{"compound": "aqueous GaF2(H2O)-NHGa(OH)2(H2O) + OH⁻ reaction (Ga–N cleavage, GaN cluster model)", "system": "3 further explicit waters, etchant at 1 mol/L, hydrolysis", "method": "ωB97M-V/SMD//B3LYP-D4", "remark": "this method missed its lab check; includes the metal's uptake of water; the metal may hold too few waters; forms with a further bridge, which can be much lower, were left out", "electronic energy of the reactant complex relative to the separated reactants [kJ/mol]": -147.3, "electronic energy of the transition state relative to the separated reactants (Ga-N breaks) [kJ/mol]": -89.0, "electronic energy of the product complex relative to the separated reactants [kJ/mol]": -151.1}
{"compound": "aqueous hydrolysis of the silicon model compound SiH2(SiH3)-SiH3 at the Si-Si bond", "system": "no further explicit waters, etchant at 1 mol/L, direct path with no adduct", "method": "ωB97M-V/SMD//B3LYP-D4", "remark": "this method missed its lab check", "electronic energy of the reactant complex relative to the separated reactants [kJ/mol]": -7.8, "electronic energy of the transition state relative to the separated reactants (Si-O forms, Si-Si breaks and H transfer) [kJ/mol]": 147.5, "electronic energy of the product complex relative to the separated reactants [kJ/mol]": -68.3}
{"compound": "wet-chemical scission of the organosilicate low-k model compound Si(CH3)2(OH)–OSi(OH)3 at its Si–O bond by F⁻ plus NH4⁺ in aqueous medium", "system": "3 further explicit waters, etchant at 1 mol/L, its parts already together, associative path", "method": "ωB97M-V/SMD//B3LYP-D4", "remark": "this method missed its lab check", "electronic energy of the reactant complex relative to the separated reactants [kJ/mol]": -71.5, "electronic energy of the first transition state relative to the separated reactants (Si-F forms) [kJ/mol]": -9.5, "electronic energy of the intermediate relative to the separated reactants (adduct) [kJ/mol]": -30.6, "electronic energy of the second transition state relative to the separated reactants (Si-O breaks and H transfer) [kJ/mol]": -2.3, "electronic energy of the product complex relative to the separated reactants [kJ/mol]": -38.5}
{"compound": "the aqueous cleavage of the Si-O bond of Si(OH)3-OB(OH)2 (a cluster model of borosilicate glass) by OH⁻ with N(CH3)4⁺", "system": "3 further explicit waters, etchant at 1 mol/L, its parts already together, associative path", "method": "ωB97M-V/SMD//B3LYP-D4", "remark": "this method missed its lab check", "electronic energy of the reactant complex relative to the separated reactants [kJ/mol]": -108.8, "electronic energy of the first transition state relative to the separated reactants (Si-O forms and 2 H transfers) [kJ/mol]": -52.4, "electronic energy of the intermediate relative to the separated reactants (adduct) [kJ/mol]": -97.8, "electronic energy of the second transition state relative to the separated reactants (Si-O breaks) [kJ/mol]": -69.4, "electronic energy of the product complex relative to the separated reactants [kJ/mol]": -104.9}